DFT results

r²SCAN+U, with independent particles gives Nb$_7$V$_2$O$_{10}$ (P4/mmm, no. 123) (gap: HSE06, wavelength: 310, period: 100, width: 30, height: 150) a 310 nm refractive index (RI) of the film of 2.09 and an extinction coefficient k of the film at 310 nm of 1.67.
HSE predicts that RuZnSn (Fdd2, no. 43) has a computed E$_g$ of 0.28 eV.
r²SCAN+rVV10 predicts that Li2GeSe3 (Cc) has a magnetization M of 0.00 μB per atom.
r²SCAN+rVV10 predicts that Y2RhIrTe2 (I-42d) has a volume per atom of 22.8 Å^3/atom.
full matrix elements in PBEsol, on HSE06's bands gives zinc-blende GaAs (F-43m) (carriers: electrons) a full-matrix-element electron mobility of 13000 cm2/V·s.
r²SCAN predicts that Sr$_2$Pt$_2$Au (Cmce, no. 64) has a heat of formation of -0.88 eV atom⁻¹.
r²SCAN+U+V (U and V by linear response) predicts that CuNbO$_3$F (P$\bar{1}$, no. 2) (element: Cu) has a maximum local magnetic moment (r2SCAN+U+V) of 0.79 μ_B.
r²SCAN predicts that RbTaO$_3$ (Fd$\bar{3}$m, no. 227) has a shear modulus G of 95 GPa and an elastic modulus of 233 GPa.
In experiments on NiAl (Pm-3m), the linear thermal expansion coefficient is 15.1 10⁻⁶/K (B2 (CsCl type)). GGA-PBEsol gives B2 NiAl a direction-averaged CLTE (PBEsol, full QHA, T = 300 K) of 12.8 10⁻⁶/K and a fraction of the positive contribution to thermal expansion canceled by modes with negative Grüneisen parameters at 300 K (PBEsol) of 0.00 %.
r²SCAN gives Cs$_3$AuSi$_4$ (Pmmn, no. 59) (temperature: 300) a highest principal lattice thermal conductivity (LTC) at 300 K from an r2SCAN phonon BTE calculation of 0.68 W m⁻¹ K⁻¹, an isotopically pure average lattice thermal conductivity at 300 K (r2SCAN, BTE) of 0.51 W m⁻¹ K⁻¹, a four-phonon (4ph) share of scattering among the phonons responsible for heat transport at 300 K from the Peierls–Boltzmann equation in r2SCAN of 18.7 %, a κ-weighted median phonon MFP (r2SCAN, BTE, 300 K) of 9.4 nm, a BTE-calculated LTC along the a axis at 300 K using r2SCAN of 0.48 W m⁻¹ K⁻¹ and a phonon thermal conductivity along b at 300 K from r²SCAN Boltzmann transport calculations of 0.35 W m⁻¹ K⁻¹.
AMSET (r²SCAN's bands fitted to HSE06's, with spin-orbit coupling) gives α-B2O3 (P3121) an AMSET electron drift mobility at T = 300 K of 13 cm2/V·s, a maximum n-type power factor at 300 K (AMSET) of 12.4 μW/(cm K²), a S (AMSET, n$_e$ = 10¹⁹ cm⁻³, T = 300 K) of -410 μV K⁻¹, an electron mobility μ$_e$ at 300 K along the second-highest-mobility axis (AMSET) of 14 cm2/V·s, an electron POP scattering rate at 300 K (undoped crystal) of 52.1 per ps and a fraction of electron scattering due to polar phonons in the pure crystal at 300 K of 81 %.
r²SCAN predicts that the (201) facet of WTc$_3$ (P4$_2$/mmc, no. 131) has a surface formation energy of 3.03 J m⁻².
HSE06+D3 predicts that RaGeAs$_2$ (I$\bar{4}$2d, no. 122) has a computed E$_g$ of 0.57 eV.
r²SCAN, from the optical spectrum predicts that ordered Ag$_4$Br$_{0.5}$Cl$_{0.5}$ (P4/nmm, no. 129) has a Drude plasma frequency of 4.22 eV.
r²SCAN+rVV10 predicts that CsScO$_2$ (P2$_1$/c, no. 14) has a volume per atom of 21.7 Å^3/atom.
r²SCAN gives Na$_3$BiSb$_2$Se$_6$ (P$\bar{1}$, no. 2) a heat of formation of -0.77 eV atom⁻¹.
r²SCAN predicts that HgTe$_6$ (C2, no. 5) has a computed E$_g$ of 0.87 eV.
r²SCAN gives Ni$_3$In$_2$Sn (P6/mmm, no. 191) a heat of formation of -0.22 eV atom⁻¹.
r²SCAN+rVV10 gives the (010) surface of IrAsS (Pca21) a surface formation energy of 1.40 J m⁻².
r²SCAN predicts that NbRe4N3 (P-6m2) has a bulk modulus K of 395 GPa.
DD-RSH-CAM with spin-orbit coupling predicts that Sr2ScGaO5 (Ima2) has a computed E$_g$^dir − E$_g$ (DD-RSH-CAM) of 0.00 eV.
HSE gives HfGeBr4Cl2 (P1) a computed E$_g$ of 3.93 eV.
r²SCAN+U predicts that MnFe2O5 (Pnnm) has a computed direct band gap of 1.40 eV.
r²SCAN+U predicts that Cu$_3$ScGa$_2$O$_6$ (P$\bar{3}$m1, no. 164) has a bulk modulus K of 160 GPa.